Computed values

Formula & System & Theory & Remark & Length of the shortest tantalum–tantalum bond [angstrom] & Longest Ta–Ta bond length [angstrom] & Length of the Ta-C bond to the adsorbed species [angstrom] \\
\hline
clean Ta(110) & surface Ta atom (bonded to 10 Ta, and to C of the adsorbate; level with the adsorbate-free surface's top heavy atom) beside the adsorbed product of the step GaMe3 → GaMe2* + Me*, coverage = 0.81/nm2 & r2SCAN+rVV10 & the product may have lower forms & 2.80 & 3.28 & 2.45 \\